Calculated properties

Q: What does DD-RSH-CAM give for BaSrAl4S4Se4 in C222 (P = 4 GPa)?
A: The calculated band gap is 4.9 eV.

Task: estimate the DFT (LDA) result for D022 TaNi3 (+2.4% (100) biaxial strain).
Answer: calculated band gap 0.0 eV

Task: estimate the DFT-HSE06 result for SnZn4Se5 in Imm2 (+1% (001) biaxial strain).
Answer: calculated band gap 1.4 eV

Q: What does DFT-r2SCAN give for ordered Cs2S0.5Se0.5 in R-3m?
A: The calculated band gap is 2.2 eV.

Q: What does r²SCAN+SOC give for YTaAs in I4/mmm (+2.25% (001) biaxial strain)?
A: The calculated band gap is 0.0 eV.

Task: estimate the DFT-PBEsol result for KAuICl in R3m.
Answer: calculated band gap 3.0 eV

Task: estimate the WC result for La2SnN in R-3m.
Answer: calculated band gap 0.0 eV

Task: estimate the HISS result for MoRu2Zn in Fm-3m (P = 10 GPa).
Answer: calculated band gap 0.0 eV

Task: estimate the DFT-HSE06 result for Sn2O3 in P21/c (in the unit cell of Pb2O3).
Answer: calculated band gap 1.9 eV

Q: What does LC-ωPBE give for Lu3GaC2F4 in Cm?
A: The calculated band gap is 6.8 eV.

Q: What does ωB97X give for Sc2CdO4 in R3m?
A: The calculated band gap is 8.8 eV.

Task: estimate the revM06 result for rhombohedral InSe (P = 2 GPa).
Answer: calculated band gap 2.5 eV
Experimentally, InSe (rhombohedral, R3m) at ambient pressure has a band gap of 1.32 eV (indirect).